According to DFT-r2SCAN, barium neptunium nitride (Ba3NpN4) in Pmn21 has a N 2p orbital occupancy per atom of 4.1 and an occupied N 2p band centre relative to the VBM of -2.13 eV.
According to DFT-r2SCAN, barium tin germanide (Ba4Sn5Ge2) in P2/m has a Ba 5p orbital occupancy per atom of 6.0, an occupied Ba 5p band center relative to the Fermi level of -13.93 eV, a Sn 5s orbital occupancy per atom of 1.6, an occupied Sn 5s band center relative to the Fermi level of -7.04 eV, a Sn 5p orbital occupancy per atom of 3.1 and an occupied Sn 5p band center relative to the Fermi level of -2.14 eV.
According to DFT-r2SCAN, BaPdZn2 in R3m has a Ba 5p orbital occupancy per atom of 6.0, an occupied Ba 5p band center relative to the Fermi level of -14.24 eV, a Pd 4d orbital occupancy per atom of 9.6, an occupied Pd 4d band center relative to the Fermi level of -3.15 eV, a Zn 3d orbital occupancy per atom of 10 and an occupied Zn 3d band center relative to the Fermi level of -7.49 eV.
According to DFT-r2SCAN, europium ruthenium oxide (EuRuO4) in Pbcn has an O 2p orbital occupancy per atom of 4.8 and an occupied O 2p band centre relative to the VBM of -3.19 eV.
According to r2SCAN+rVV10, Tl2Au2P2Se6 in C2/m has a Se 4p orbital occupancy per atom of 4.4 and an occupied Se 4p band centre relative to the VBM of -2.73 eV.
At the DFT-r2SCAN level, intermetallic TaFe4Sn in F-43m shows a Sn 5p orbital occupancy per atom of 3.2 and an occupied Sn 5p band center relative to the Fermi level of -4.09 eV.
At the r2SCAN+rVV10 level, GdBr2F in P63/mmc shows a Gd 5d orbital occupancy per atom of 1.2, an occupied Gd 5d band centre relative to the VBM of -2.66 eV, a Gd 4f orbital occupancy per atom of 7.1, an occupied Gd 4f band centre relative to the VBM of -3.76 eV, a Br 4p orbital occupancy per atom of 5.3 and an occupied Br 4p band centre relative to the VBM of -1.22 eV.
According to r2SCAN+rVV10, C16H16BrF3O2 in P21 has a C 2p orbital occupancy per atom of 2.7, an occupied C 2p band centre relative to the VBM of -4.95 eV, a H 1s orbital occupancy per atom of 0.7, an occupied H 1s band centre relative to the VBM of -5.10 eV, an O 2p orbital occupancy per atom of 4.4 and an occupied O 2p band centre relative to the VBM of -4.30 eV.
According to DFT-r2SCAN, CaPt4Ga2 in P42/mnm has a Pt 5d orbital occupancy per atom of 9.0, an occupied Pt 5d band center relative to the Fermi level of -3.37 eV, a Ga 4s orbital occupancy per atom of 1.3, an occupied Ga 4s band center relative to the Fermi level of -7.33 eV, a Ga 4p orbital occupancy per atom of 2.3 and an occupied Ga 4p band center relative to the Fermi level of -3.93 eV.
According to r2SCAN+rVV10, Li2PuAt6 in P-31m has a Pu 6d orbital occupancy per atom of 2.3, an occupied Pu 6d band centre relative to the VBM of -3.20 eV, a Pu 5f orbital occupancy per atom of 5.1, an occupied Pu 5f band centre relative to the VBM of -1.27 eV, an At 6p orbital occupancy per atom of 5.2 and an occupied At 6p band centre relative to the VBM of -1.38 eV.
According to r2SCAN+rVV10, BaAu2SnSb in I-4m2 has a Sn 5p orbital occupancy per atom of 2.9, an occupied Sn 5p band center relative to the Fermi level of -3.19 eV, a Sb 5s orbital occupancy per atom of 1.8, an occupied Sb 5s band center relative to the Fermi level of -9.36 eV, a Sb 5p orbital occupancy per atom of 3.7 and an occupied Sb 5p band center relative to the Fermi level of -3.31 eV.
According to DFT-r2SCAN, intermetallic ZrZnGa in P-6m2 has a Ga 4p orbital occupancy per atom of 2.8 and an occupied Ga 4p band center relative to the Fermi level of -3.07 eV.